Computed values

| Formula | Case | Functional | Remark | Magnitude of the difference between its faces' vacuum levels [eV] |
|---|---|---|---|---|
| unsupported 6-cation-layer (100) slab cleaved from ferroelectric o-ZrO$_2$ (Pca21) | polar axis c, with 1 HF taken up on each face per 26 Å² cell | PBEsol on r²SCAN+rVV10 geometries | not checked against measurements; sensitive to the arrangement of H | 0.00 |
| M-phase (P21/c) Hf$_{0.5}$Zr$_{0.5}$O$_2$ (011) film with 8 layers of metal ions and vacuum on both sides | Hf and Zr in alternate planes, with 2 H2O taken up on each face per 38 Å² cell | LDA on r²SCAN+rVV10 geometries | not checked against measurements; sensitive to the arrangement of H | 0.13 |
| M-phase (P21/c) HfO$_2$ (010) film with 6 layers of metal ions and vacuum on both sides | with 1 H2O taken up on each face per 26 Å² cell | PBEsol on r²SCAN+rVV10 geometries | not checked against measurements; sensitive to the arrangement of H | 0.29 |